Compound & Space group & System & Method & Result \\
\hline
Cu₃Pt₂ & P4₂/m & Au_{Pt}, 1 in 12 & r2SCAN+SOC & energy of substitution 0.1 eV \\
GaAlCu₄Ni₆ & C2/m & - & SevenNet-l3i5 (machine-learned potential) & VRH shear modulus G 33.06 GPa; Young's modulus E in the Hill approximation 92.94 GPa; highest Γ-point phonon frequency of the simulation cell 328.0 cm⁻¹; isotropic Poisson ratio (VRH) 0.406; speed of sound (longitudinal, polycrystalline) 4.939 km s⁻¹; aggregate shear-wave velocity V_S 1.967 km s⁻¹ \\